First-principles data

HSE06 predicts that a silicon-for-gallium substitution adjacent to a nitrogen-for-arsenic substitution (SiGa–NAs) in gallium arsenide (charge 0, spin 1/2, about Cs symmetry, nucleus: Ga with 4 As at 2.45 to 2.48 Å, 7.59 Å from the atom with the most spin, mean of 2 alike) (remark: this charge is never the stable one; probably depends on the cell's size) has a net spin on the atom (in its Voronoi cell) of 0.018 electrons, a net s spin on the atom (in its PAW sphere) of 0.009 electrons, a net p spin on the atom (in its PAW sphere) of 0.006 electrons and a net d spin on the atom (in its PAW sphere) of 0.001 electrons.